DFT results

crystal	space group	case	method	Hill shear modulus [GPa]	isotropic Young's modulus in the Voigt–Reuss–Hill (VRH) scheme [GPa]	second-order elastic constant C11 [GPa]	second-order elastic constant C12 [GPa]	second-order elastic constant C44 [GPa]	Poisson's ratio (Voigt–Reuss–Hill average)
Heusler HfPd2Al	Fm-3m	at 8 GPa	PET-OMAD-S (machine-learned potential)	31.59	89.89	224.3	179.6	39.81	0.423